{"formula": "AgBiRb2", "sg": "Cmcm, no. 63", "xc": "LDA", "remark": "without LO-TO splitting", "highest optical phonon frequency at Γ [cm⁻¹]": 182}
{"formula": "Ga5As4Sb", "sg": "I-4m2", "xc": "PET-OMat-S (machine-learned potential)", "enthalpy of formation [eV per atom]": -0.28}
{"formula": "AlAuTi", "sg": "P-62m, no. 189", "case": "lattice fixed to that of TiIrAl", "xc": "LDA", "electronic DOS in a window of about ±0.2 eV centered on the Fermi energy [states/eV per atom]": 0.907}
{"formula": "Ir2CdAl", "sg": "P4/mmm", "xc": "vdW-DF3-opt2", "V/N [Å³ per atom]": 15.1}
{"formula": "Al3Co2", "sg": "P-3m1, no. 164", "xc": "r2SCAN", "electronic DOS in a window of about ±0.2 eV centered on the Fermi energy [states/eV per atom]": 0.758}
{"formula": "Na2HgSnS4", "sg": "I-4", "xc": "DD-RSH-CAM", "theoretical E_gap [eV]": 3.35}
{"formula": "Cu2GaNi2Zr", "sg": "Imm2, no. 44", "case": "biaxially strained by +1% in the (001) plane", "xc": "PBEsol", "remark": "without LO-TO splitting", "highest optical phonon frequency at Γ [cm⁻¹]": 370}
{"formula": "Be2CdS5Zn2", "sg": "R3m, no. 160", "case": "biaxially strained by +2% in the (11-20) plane", "xc": "HSE06", "V/N [Å³ per atom]": 19.1}